| Crystal | Space group | System | Functional | Remark | Result |
|---|---|---|---|---|---|
| isolated neutral S–Ar diatomic system | - | head-on impact, CM-frame energies, lowest electronic state obtained | scalar-relativistic PBE0 | not checked against measurements | minimum approach distance at an energy of 1 eV 2.308 Å; minimum approach distance at an energy of 3 eV 1.754 Å; minimum approach distance at an energy of 10 eV 1.462 Å; minimum approach distance at an energy of 30 eV 1.219 Å; minimum approach distance at an energy of 100 eV 0.956 Å; minimum approach distance at an energy of 300 eV 0.684 Å |
| amorphous Si3N4 with 4.3 NH2 and 4.3 NH per 100 Å² of surface | - | reaction N-H* + Ru(EtCp)(NC4H4) → N-Ru(NC4H4)* + EtCpH (Ru(EtCp)(NC4H4) = (ethylcyclopentadienyl)(pyrrolyl)ruthenium), in-plane cell area 1.16 nm² | r2SCAN+rVV10 | not checked against measurements; a structure isn't fully relaxed; its edge-sharing tetrahedra may be unusually reactive; one patch of a glass that a learned potential made; the slab has a lower form | reaction energy between isolated reactants and isolated products 3.01 eV; energy of desorption of the volatile product 2.14 eV |
| reaction Zn(Me-amd)* → Zn* + Me-amd* on Ir(111) | - | Me-amd: N,N'-dimethylacetamidinate | rev-vdW-DF2 | this method missed its lab check; no saddle was found on the path | barrier along the proposed path, relative to the adsorbed reactant 0.00 eV |
| chlorinated m-HfO2(-111) (2.3 terminal Cl/nm², 6.9 bridging Cl/nm²) | - | reaction Cl* + BuSH → SBu* + HCl (BuSH = butanethiol), in-plane cell area 1.31 nm² | r2SCAN+rVV10 | includes the strain of a crowded layer | dTS(H–Cl) of the bond formed in the reaction 1.71 Å; dTS(S–Hf) of the bond formed in the reaction 2.82 Å; dTS(H–S) of the bond cleaved in the reaction 1.46 Å; dTS(Cl–Hf) of the bond cleaved in the reaction 3.65 Å; lower limit of the transition-state imaginary frequency 87 cm-1; ΔE_ZPE of the transition state with respect to the isolated reactants 0.00 eV |
| gaseous Fe(CO)4(NH3)⁺ | - | cation of: amminetetracarbonyliron | ωB97M-V//ωB97X-D3(BJ) | - | ground-state multiplicity 2 |
| Cu | Fm-3m, No. 225 | Ge–vacancy pair moving on the Cu sublattice, path: the lowest for long-range travel | r²SCAN | a rival form or path lies close; the same calculation in PBEsol missed its lab check | pressure derivative of the migration barrier, dE_m/dP 2.0 Å^3; lowest slope of migration energy vs. tensile biaxial strain in the (111) plane among hop orientations -29 meV/%; biaxial strain sensitivity of the activation energy for migration, (111) plane, tension positive, signed maximum over orientations -21 meV/%; min. dE_m/dε over orientations (uniaxial stress ∥ [100], tensile ε > 0) -56 meV/%; highest change in migration barrier per unit tensile strain over all orientations, uniaxial stress along [100] 23 meV/% |
| gas-phase reaction Ir(C5Me5)(cod) + NH3 → Ir(NH2)(cod) + C5Me5H | - | cod: 1,5-cyclooctadiene | ωB97M-V//PBE0-D3(BJ) | not checked against measurements; a species has a lower, rearranged form | 298 K reaction enthalpy 250.9 kJ/mol; ΔGr at 298 K and 1 bar 234 kJ/mol; ΔGr at 500 K and 1 bar 222 kJ/mol; ΔGr at 700 K and 1 bar 211 kJ/mol |
| tetragonal (P42/nmc) ZrO2:Ga,F with Ga at a cation-site fraction of 12.5% and F at an anion-site fraction of 6.25% | - | no applied stress, one SQS realization with cell contents Zr28Ga4O60F4 | HSE06 on r2SCAN+rVV10 geometries | not checked against measurements | HOMO energy relative to the polar Pca2_1 phase, anion-aligned -0.09 eV; conduction band minimum relative to that of the polar Pca21 phase (aligned at the anions) 0.07 eV |
| elementary step NHNH* + * → NHN* + H* on Pt(111) | - | - | rev-vdW-DF2 | not checked against measurements | ΔE of reaction with adsorbates at infinite separation -0.21 eV |
| In-Zn-O in the amorphous phase (In:Zn at. ratio 1:3) | - | In atom (bonded to 6 O; 3.86 Å from the defect) at interstitial H (charge -1; as a hydroxyl; nearest metals Zn at 2.3 Å, Zn at 2.3 Å, Zn at 2.4 Å, Zn at 2.5 Å and Zn at 2.7 Å) | r²SCAN | such values missed their lab check, which had only other elements; a learned potential made the glass; it may ionize in a larger cell; metals trap two of the electrons, and in HSE06 such forms are almost never as stable as charge +1; includes a lasting rearrangement of the glass | indium-115 quadrupolar coupling C_Q 62 MHz; η (EFG) 0.61 |
| single Ir atom on freestanding pristine monolayer WSe2 in the 1H phase | - | - | rev-vdW-DF2 on r2SCAN+rVV10 geometries | not checked against measurements; a trap on the path costs more to leave | energy barrier for passing through the monolayer from the landing site 1.36 eV |
| the reaction SiF3* → SiF2* + F* on Ni-terminated δ-Ni2Si(100) (axes b < a < c) | - | - | rev-vdW-DF2 | - | TS F···Si distance (bond cleavage) 2.17 Å; TS imaginary mode frequency with a frozen slab (absolute value) 183 cm-1; transition-state net Bader charge of the adsorbate -0.47 e; ΔZPE‡ (forward) -0.04 eV |